Simulation summary

| formula | system | method | average As-host bond distance d_avg (surface atomic layer) [Å] | mean As–host bond length with As one atomic layer below the topmost layer [Å] | average bond length between As in the third atomic layer and its host neighbors [Å] | average As–host bond length in the fourth layer [Å] | average bond length between an As atom in the sixth atomic layer and its host neighbors [Å] |
|---|---|---|---|---|---|---|---|
| clean GaSb(110) | neutral As atom on Sb's site, 1.58 nm² cell | r²SCAN+rVV10 | 2.46 | 2.49 | 2.51 | 2.50 | 2.50 |